When PdHg in P2_13 (r2SCAN lattice parameters and atomic positions) is calculated with PBEsol + Boltzmann transport with a constant mean free path (remark: the same calculation in r2SCAN missed its lab check), the ordinary weak-field Hall coefficient at 295 K (negative if electron-like) is -0.838 ×10⁻¹⁰ m³/C.
We ran r2SCAN meta-GGA on an O atom (bonded to 2 Ga and 1 Zn; 3.01 Å from the defect) at an O vacancy holding two H (charge 0; as two H on metals; the missing O was bonded to 1 In and 2 Ga; nearest metals Ga at 2.0 Å, Ga at 2.0 Å, In at 2.4 Å, Zn at 2.9 Å and Zn at 3.0 Å) in am-InGaZnO4 (remark: not checked against measurements; a learned potential made the glass; with the core hole its sign may differ) and found that its initial-state O 1s binding-energy shift (relative to its element's mean in the defect-free film) is 0.47 eV and its initial-state O 1s binding-energy shift (relative to the same atom without the defect) is 0.26 eV.
When the point defect V_Si in 4H-SiC (4H polytype, charge -3, spin 1/2, on the quasi-cubic site of Si, about Cs symmetry, nucleus: C with 3 Si at 1.78 to 1.79 Å, 3.39 Å from the atom with the most spin) is calculated with DD-PBE0 on HSE06 geometries, the net spin on the atom (in its Voronoi cell) is 0.014 electrons.
When a Ga atom (neighbours O at 1.91, 1.91, 1.95, 2.00 and 2.08 Å; nearest metal Zn at 2.89 Å; 4.31 Å from the defect) at an O vacancy (charge +1; the missing O was bonded to 2 Ga and 1 Zn; nearest metals Ga at 1.7 Å, Ga at 1.8 Å, Zn at 2.2 Å, Zn at 3.0 Å and Ga at 3.0 Å) in amorphous Ga-Zn oxide (Ga:Zn = 2:1) is calculated with r2SCAN meta-GGA (remark: a learned potential made the glass; this form is never the stable one in HSE06), the net s spin on the atom (in its PAW sphere) is 0.005 electrons, the net p spin on the atom (in its PAW sphere) is 0.005 electrons and the net d spin on the atom (in its PAW sphere) is 0.001 electrons.
We ran r²SCAN+rVV10 + harmonic transition-state theory on rescaled rev-vdW-DF2 geometries and vibrations on H diffusion toward the bulk at the Rh(111) surface (θ_H = 1.8 atoms/nm², lowest surface minimum → lowest subsurface minimum ≤ 2.15 Å deep, tunneling excluded) (remark: the slab may have a lower magnetic state) and found that its log10 of the rate constant in s⁻¹ (200 °C) is 4.1, its log10 of the rate constant in s⁻¹ (300 °C) is 5.7 and its log10 of the rate constant in s⁻¹ (400 °C) is 6.8.
We ran ωB97M-V on a saddle from the learned potential OrbMol-v2 on the formation of NiH(NH2)Cl2 from NiCl2 and NH3 by gas-phase oxidative addition (remark: not checked against measurements; DFT didn't confirm this saddle) and found that its transition-state electronic energy relative to the separated reactants (triplet path) is 243.6 kJ/mol.
We ran r2SCAN meta-GGA on interstitial-type H defect near the interface of a monoclinic HfO2(001) layer on non-crystalline SiO2 (on the a-SiO2 side, 3.2 Å from interface 2, bonds: 1 O at charge +1, 1 Si at charge -1) (remark: one site in one model; its depth differs with its charge; the same calculation in HSE06 missed its lab check) and found that its effective correlation energy U (charge 0) is -2.55 eV.
When S adsorbed on clean Ir(111), coverage 7.9 nm⁻² (0.76 nm² slab cell) is calculated with r²SCAN+rVV10, the number of broken back bonds in the cell is 0.0.